First-principles data

a collision-limit estimate on ωB97M-V//PBE0-D3(BJ) predicts that the gas-phase reaction GaH2 → GaH + H (remark: not checked against measurements) has an upper-limit estimate of log10(k$_{∞}$ / s⁻¹) at T = 200 °C of -2.8, an upper-limit estimate of log10(k$_{∞}$ / s⁻¹) at T = 300 °C of 0.4 and an upper-limit estimate of log10(k$_{∞}$ / s⁻¹) at T = 400 °C of 2.6.
B2GP-PLYP-D3(BJ)//ωB97X-D3(BJ) gives the removal of one bromine atom from an isolated CCl$_{2}$Br$_{2}$ molecule to leave CCl$_{2}$Br (remark: not checked against measurements) a BDE at 0 K of 2.21 eV.
r2SCAN predicts that an excess Mo atom in non-crystalline La$_{2}$O$_{3}$ (charge +3, Fermi level at mid-gap, mean over cells' lowest sites) (remark: not checked against measurements; a learned potential made the glass; the glass settled further in some cells) has a formation energy with μ_Mo = E(bulk Mo) of 0.33 eV and a solution energy with a gas-phase Mo atom as reference of -5.29 eV.
r2SCAN+rVV10//rev-vdW-DF2 predicts that Ru(acac)2(CO)2 adsorbed on Ru(0001) precovered with 7.5 H per nm² (1.59 nm² cell, acac: acetylacetonate) (remark: the same calculation in rev-vdW-DF2 missed its lab check on clean surfaces) has an adsorption energy, with more negative values meaning stronger binding of -3.23 eV and a ΔΔE_ads vs. clean surface (positive = weaker binding) of 0.47 eV.